Calculated properties

crystal, symmetry, system, method, remark, surface energy [J/m²]
Hg1 K4 P2 (11-20), R-3m, 14.0 Å thin film, WC, doubtful: it includes the strain energy of another functional's geometry, 0.38
Ge1 S1 Y1 (100), P4/nmm, 11.2 Å thin film, r2SCAN meta-GGA, -, 1.17
MgSc4Al5, P4/mmm, "(110) surface, 4.5 Å film", DFT-LDA, doubtful: it includes the strain energy of another functional's geometry, 1.30
Cd1 Mg1 Se3 Zn1 (10-10), P63mc, 10.8 Å thin film, r2SCAN meta-GGA, -, 0.37